| Compound | Symmetry | Theory | Remark | ΔEf [eV atom⁻¹] |
|---|---|---|---|---|
| Zn4STe3 | Cm | SevenNet-l3i5 (machine-learned potential) | - | -0.5 |
| Nb4Co3PtGe4 | Pm | SevenNet-l3i5 (machine-learned potential) | - | -0.5 |
| SrPdSb | P63/mmc | r2SCAN | - | -1.0 |
| Ag10Cu3Au | Pm | PBEsol | - | 0.0 |
| In2Ga3As4Sb | Imm2 | HSE06 | - | -0.4 |
| TaWN | P4/nmm | OFR2 | doubtful: it includes the strain energy of another functional's geometry | -0.9 |
| CoPt3 | Pmmm | PET-OMat-S (machine-learned potential) | - | -0.1 |
| YRu2GeC | Cmcm | PBEsol | - | -0.5 |
| Cd3Hg3S4Se2 | P1 | HSE06 | - | -0.5 |
| La6Co2N | C2/m | WC | doubtful: it includes the strain energy of another functional's geometry | -0.3 |
| Ni4SnGeS8 | F-43m | PBEsol | - | -0.3 |
| SrCaSn | Pnma | HSE06 | - | -0.7 |
| Ga8Al3 | C2/m | PET-OMAD-S (machine-learned potential) | doubtful: it relaxed to a cell whose proportions differ from the given one's by over 8% | 0.0 |
| CuBiO3 | P2_1/c | r2SCAN+D3(BJ)-ATM | - | -1.0 |
| MgLaYAl | F-43m | HSE06 | doubtful: it includes the strain energy of another functional's geometry | -0.4 |
| Fe4Co8InGa3 | Pm-3m | LDA | doubtful: it includes the strain energy of another functional's geometry | -0.1 |
| Sc2Se | P6_3/mmc | PBEsol | - | -1.0 |
| Hf3Si2 | P4/mbm | MS2 | doubtful: it includes the strain energy of another functional's geometry | -0.7 |
| Pt2SeS3 | P-3m1 | r2SCAN+rVV10 | doubtful: it includes the strain energy of another functional's geometry | -0.5 |
| Mg3Pb4Se7 | C2/m | HSE06 | - | -0.9 |
| Zr2Co2Cu | P4/mbm | PET-OMat-S (machine-learned potential) | - | -0.2 |
| Mg4Cd2Y3Ag3 | Imm2 | LDA | doubtful: it includes the strain energy of another functional's geometry | -0.3 |
| Pt2CoNiAl6 | Pm | PET-OMat-S (machine-learned potential) | - | -0.8 |
| Li2CaMgBr6 | R3 | HSE06 | - | -1.8 |